Simulation summary

We ran HISS on Au on Si's site in diamond cubic Si (Fd-3m) (net spin 1 μB at charge 0 and 0 μB at charge -1) (remark: the spin is unsure; a lower electronic state was found; such values missed their lab check) and found that its reorganisation energy λ for q = 0, starting at the q = -1 equilibrium geometry is 0.16 eV, its Huang–Rhys factor for lattice relaxation after the charge-state change -1 → 0, evaluated in charge state 0 is 9.4, its ħω_eff, charge state q = 0, along the 0/-1 configuration coordinate is 17 meV, its reorganisation energy λ for q = -1, starting at the q = 0 equilibrium geometry is 0.14 eV, its Huang–Rhys factor for lattice relaxation after the charge-state change 0 → -1, evaluated in charge state -1 is 9.0 and its ħω_eff, charge state q = -1, along the 0/-1 configuration coordinate is 16 meV. We ran DD-r2SCAN on interstitial Si in α-quartz SiO2 (P3221) (net spin 0 μB at charge +4 and 1 μB at charge +3, in a metastable form at charge +3) (remark: one charge is never the lowest (negative U); an unsure charge correction; such values missed their lab check) and found that its reorganisation energy λ for q = +4, starting at the q = +3 equilibrium geometry is 3.80 eV. When substitutional vanadium on the Si site in β-silicon nitride (P63/m, #176) (N↑ − N↓ equivalent to 1 μB at q = 0 and 2 μB at q = -1) is calculated with DFT-HSE06 (remark: such values missed their lab check), the reorganisation energy λ for q = 0, starting at the q = -1 equilibrium geometry is 0.79 eV, the Huang–Rhys factor for lattice relaxation after the charge-state change -1 → 0, evaluated in charge state 0 is 10, the ħω_eff, charge state q = 0, along the 0/-1 configuration coordinate is 68 meV, the reorganisation energy λ for q = -1, starting at the q = 0 equilibrium geometry is 0.80 eV, the Huang–Rhys factor for lattice relaxation after the charge-state change 0 → -1, evaluated in charge state -1 is 11 and the ħω_eff, charge state q = -1, along the 0/-1 configuration coordinate is 66 meV. We ran HISS on substitutional Cr on the Ga site (CrGa) in monoclinic gallium oxide (at the Ga site with 4 O neighbors (average distance 1.84 Å), spin moment 1 μB in the +2 charge state and 2 μB in the +1 charge state, with the +1 charge state in a metastable structure) (remark: such values missed their lab check) and found that its reorganisation energy λ for q = +2, starting at the q = +1 equilibrium geometry is 1.28 eV, its Huang–Rhys factor for lattice relaxation after the charge-state change +1 → +2, evaluated in charge state +2 is 24, its ħω_eff, charge state q = +2, along the +2/+1 configuration coordinate is 48 meV, its reorganisation energy λ for q = +1, starting at the q = +2 equilibrium geometry is 1.36 eV, its Huang–Rhys factor for lattice relaxation after the charge-state change +2 → +1, evaluated in charge state +1 is 26 and its ħω_eff, charge state q = +1, along the +2/+1 configuration coordinate is 48 meV. We ran HISS on substitutional S on the O site (SO) in bixbyite indium oxide (N↑ − N↓ equivalent to 0 μB at q = +2 and 1 μB at q = +1) (remark: a lower electronic state was found; one charge is never the lowest (negative U); from an extrapolated curve; such values missed their lab check) and found that its reorganisation energy λ for q = +1, starting at the q = +2 equilibrium geometry is 2.16 eV and its Huang–Rhys factor for lattice relaxation after the charge-state change +2 → +1, evaluated in charge state +1 is 80. When an interstitial Ru atom (Ru_{i}) in monoclinic hafnium oxide (P21/c, #14) (N↑ − N↓ equivalent to 2 μB at q = +4 and 1 μB at q = +3) is calculated with DFT-r2SCAN (remark: an unsure charge correction; such values missed their lab check), the reorganisation energy λ for q = +4, starting at the q = +3 equilibrium geometry is 0.82 eV, the Huang–Rhys factor for lattice relaxation after the charge-state change +3 → +4, evaluated in charge state +4 is 20, the ħω_eff, charge state q = +4, along the +4/+3 configuration coordinate is 32 meV, the reorganisation energy λ for q = +3, starting at the q = +4 equilibrium geometry is 0.89 eV, the Huang–Rhys factor for lattice relaxation after the charge-state change +4 → +3, evaluated in charge state +3 is 22 and the ħω_eff, charge state q = +3, along the +4/+3 configuration coordinate is 33 meV. When substitutional K on the Ga site (KGa) in gallium nitride (N↑ − N↓ equivalent to 1 μB at q = -1 and 0 μB at q = -2) is calculated with DD-r2SCAN (remark: such values missed their lab check), the reorganisation energy λ for q = -1, starting at the q = -2 equilibrium geometry is 0.67 eV, the Huang–Rhys factor for lattice relaxation after the charge-state change -2 → -1, evaluated in charge state -1 is 19, the ħω_eff, charge state q = -1, along the -1/-2 configuration coordinate is 30 meV, the reorganisation energy λ for q = -2, starting at the q = -1 equilibrium geometry is 0.74 eV, the Huang–Rhys factor for lattice relaxation after the charge-state change -1 → -2, evaluated in charge state -2 is 20 and the ħω_eff, charge state q = -2, along the -1/-2 configuration coordinate is 33 meV. When a vacant P site (VP) in indium phosphide (N↑ − N↓ equivalent to 1 μB at q = +2 and 0 μB at q = +1) is calculated with DD-r2SCAN (remark: one charge is never the lowest (negative U); from an extrapolated curve; such values missed their lab check), the reorganisation energy λ for q = +2, starting at the q = +1 equilibrium geometry is 0.62 eV. When a vacant O site (VO) in hafnium silicate (I41/amd, #141) (N↑ − N↓ equivalent to 0 μB at q = 0 and 1 μB at q = -1) is calculated with DFT-r2SCAN (remark: one charge is never the lowest (negative U); such values missed their lab check), the reorganisation energy λ for q = 0, starting at the q = -1 equilibrium geometry is 1.53 eV, the Huang–Rhys factor for lattice relaxation after the charge-state change -1 → 0, evaluated in charge state 0 is 61, the ħω_eff, charge state q = 0, along the 0/-1 configuration coordinate is 21 meV, the ħω_eff, charge state q = -1, along the 0/-1 configuration coordinate is 17 meV and the full width at half maximum of the emission band at 0 K for hole capture at charge -1 is 0.53 eV. We ran HISS on substitutional Fe on the Si site (FeSi) in zinc-blende Si0.5Ge0.5 (alloy with ordered site occupancy, spin-only moment 4 μ_B at charge state 0, 5 μ_B at charge state -1) (remark: the spin is unsure; such values missed their lab check) and found that its reorganisation energy λ for q = 0, starting at the q = -1 equilibrium geometry is 0.05 eV, its Huang–Rhys factor for lattice relaxation after the charge-state change -1 → 0, evaluated in charge state 0 is 3.3, its ħω_eff, charge state q = 0, along the 0/-1 configuration coordinate is 16 meV, its reorganisation energy λ for q = -1, starting at the q = 0 equilibrium geometry is 0.06 eV, its Huang–Rhys factor for lattice relaxation after the charge-state change 0 → -1, evaluated in charge state -1 is 3.5 and its ħω_eff, charge state q = -1, along the 0/-1 configuration coordinate is 17 meV. We ran DD-r2SCAN on substitutional Pd on the Al site (PdAl) in alpha-alumina (N↑ − N↓ equivalent to 0 μB at q = +1 and 1 μB at q = 0) (remark: such values missed their lab check) and found that its reorganisation energy λ for q = +1, starting at the q = 0 equilibrium geometry is 1.40 eV, its Huang–Rhys factor for lattice relaxation after the charge-state change 0 → +1, evaluated in charge state +1 is 18, its ħω_eff, charge state q = +1, along the +1/0 configuration coordinate is 69 meV, its reorganisation energy λ for q = 0, starting at the q = +1 equilibrium geometry is 1.51 eV, its Huang–Rhys factor for lattice relaxation after the charge-state change +1 → 0, evaluated in charge state 0 is 20 and its ħω_eff, charge state q = 0, along the +1/0 configuration coordinate is 67 meV. We ran DFT-HSE06 on interstitial Rh in 4H-SiC (P63mc) (net spin 1 μB at charge +2 and 2 μB at charge +1) (remark: the spin is unsure; such values missed their lab check) and found that its reorganisation energy λ for q = +2, starting at the q = +1 equilibrium geometry is 0.46 eV, its Huang–Rhys factor for lattice relaxation after the charge-state change +1 → +2, evaluated in charge state +2 is 8.5, its ħω_eff, charge state q = +2, along the +2/+1 configuration coordinate is 47 meV, its reorganisation energy λ for q = +1, starting at the q = +2 equilibrium geometry is 0.42 eV, its Huang–Rhys factor for lattice relaxation after the charge-state change +2 → +1, evaluated in charge state +1 is 8.2 and its ħω_eff, charge state q = +1, along the +2/+1 configuration coordinate is 44 meV. We ran DFT-HSE06 on a substitutional Ag dopant (AgGe) in germanium (N↑ − N↓ equivalent to 0 μB at q = +1 and 1 μB at q = 0) (remark: the spin is unsure; such values missed their lab check) and found that its reorganisation energy λ for q = +1, starting at the q = 0 equilibrium geometry is 0.04 eV, its Huang–Rhys factor for lattice relaxation after the charge-state change 0 → +1, evaluated in charge state +1 is 3.9, its ħω_eff, charge state q = +1, along the +1/0 configuration coordinate is 9 meV, its reorganisation energy λ for q = 0, starting at the q = +1 equilibrium geometry is 0.04 eV, its Huang–Rhys factor for lattice relaxation after the charge-state change +1 → 0, evaluated in charge state 0 is 4.6 and its ħω_eff, charge state q = 0, along the +1/0 configuration coordinate is 9 meV. When S on O's site in monoclinic ZrO2 (P21/c) (on the O site with 3 Zr neighbours at a mean 2.09 Å, net spin 1 μB at charge +1 and 0 μB at charge 0) is calculated with DFT-r2SCAN (remark: it has rearranged away from the named sites; one charge is never the lowest (negative U); such values missed their lab check), the reorganisation energy λ for q = +1, starting at the q = 0 equilibrium geometry is 0.85 eV, the Huang–Rhys factor for lattice relaxation after the charge-state change 0 → +1, evaluated in charge state +1 is 22, the ħω_eff, charge state q = +1, along the +1/0 configuration coordinate is 30 meV, the reorganisation energy λ for q = 0, starting at the q = +1 equilibrium geometry is 1.18 eV, the Huang–Rhys factor for lattice relaxation after the charge-state change +1 → 0, evaluated in charge state 0 is 29 and the ħω_eff, charge state q = 0, along the +1/0 configuration coordinate is 36 meV. When substitutional Pt on the Ga site (PtGa) in CuAu-I ordered In0.5Ga0.5As (N↑ − N↓ equivalent to 1 μB at q = 0 and 0 μB at q = -1) is calculated with HISS (remark: such values missed their lab check), the reorganisation energy λ for q = 0, starting at the q = -1 equilibrium geometry is 0.20 eV, the Huang–Rhys factor for lattice relaxation after the charge-state change -1 → 0, evaluated in charge state 0 is 19, the ħω_eff, charge state q = 0, along the 0/-1 configuration coordinate is 10 meV, the reorganisation energy λ for q = -1, starting at the q = 0 equilibrium geometry is 0.17 eV, the Huang–Rhys factor for lattice relaxation after the charge-state change 0 → -1, evaluated in charge state -1 is 17 and the ħω_eff, charge state q = -1, along the 0/-1 configuration coordinate is 9 meV. When substitutional Hg on the Al site (HgAl) in aluminum nitride (N↑ − N↓ equivalent to 2 μB at q = +1 and 1 μB at q = 0) is calculated with DD-r2SCAN (remark: such values missed their lab check), the reorganisation energy λ for q = +1, starting at the q = 0 equilibrium geometry is 0.56 eV, the Huang–Rhys factor for lattice relaxation after the charge-state change 0 → +1, evaluated in charge state +1 is 18, the ħω_eff, charge state q = +1, along the +1/0 configuration coordinate is 22 meV, the reorganisation energy λ for q = 0, starting at the q = +1 equilibrium geometry is 0.65 eV, the Huang–Rhys factor for lattice relaxation after the charge-state change +1 → 0, evaluated in charge state 0 is 19 and the ħω_eff, charge state q = 0, along the +1/0 configuration coordinate is 26 meV. When a gallium–oxygen divacancy (VGa–VO) in IGZO (P2/m, #10) (ordered cation arrangement, O site bonded to 2 Ga and 2 Zn at 1.99 Å on average, net magnetization 2 μB (q = +1), 1 μB (q = 0)) is calculated with DFT-HSE06 (remark: one charge is never the lowest (negative U); such values missed their lab check), the reorganisation energy λ for q = +1, starting at the q = 0 equilibrium geometry is 0.85 eV, the Huang–Rhys factor for lattice relaxation after the charge-state change 0 → +1, evaluated in charge state +1 is 28, the ħω_eff, charge state q = +1, along the +1/0 configuration coordinate is 24 meV, the reorganisation energy λ for q = 0, starting at the q = +1 equilibrium geometry is 1.13 eV, the Huang–Rhys factor for lattice relaxation after the charge-state change +1 → 0, evaluated in charge state 0 is 33 and the ħω_eff, charge state q = 0, along the +1/0 configuration coordinate is 30 meV. We ran HISS on a vacant La site (VLa) in A-lanthanum oxide (N↑ − N↓ equivalent to 1 μB at q = -2 and 0 μB at q = -3) (remark: one charge is never the lowest (negative U); from an extrapolated curve; such values missed their lab check) and found that its reorganisation energy λ for q = -2, starting at the q = -3 equilibrium geometry is 1.21 eV and its Huang–Rhys factor for lattice relaxation after the charge-state change -3 → -2, evaluated in charge state -2 is 46.